Cr$_3$Fe$_3$BP$_2$ in P$\bar{6}$2m, no. 189 | r2SCAN meta-GGA | calculated band gap 0.0 eV
spinel CuFeCr$_4$S$_8$ | HSE06 hybrid DFT | calculated band gap 1.1 eV
Al$_2$WO$_6$ in Pbcn, no. 60 | HSE06 hybrid DFT | calculated band gap 4.0 eV
MgTe in R3m | HSE06 hybrid DFT | calculated band gap 1.9 eV [experiment: MgTe (zincblende, F-43m): band gap 3.4 eV (direct, low temperature)]
SrGa$_2$GeN$_4$ in P2$_1$, no. 4 | r2SCAN meta-GGA | calculated band gap 2.2 eV
Ba$_2$Sr(BO$_3$)$_2$ in C2/m, no. 12 | r2SCAN meta-GGA | calculated band gap 4.2 eV
K$_3$MoN$_3$ in Cmcm, no. 63 | r2SCAN meta-GGA | calculated band gap 1.6 eV
LaMg$_3$InAs$_4$ in P3m1, no. 156 | r2SCAN+rVV10 | calculated band gap 0.8 eV
LaTiVN$_4$ in Pna2$_1$, no. 33 | r2SCAN meta-GGA | calculated band gap 1.7 eV
InTaO$_2$ in R$\bar{3}$, no. 148 | r2SCAN meta-GGA | calculated band gap 0.0 eV
zinc metasilicate in C2/c, no. 15 | HSE06 hybrid DFT | calculated band gap 4.6 eV
Y4Rh7Ge6 in Im-3m | r2SCAN meta-GGA | calculated band gap 0.0 eV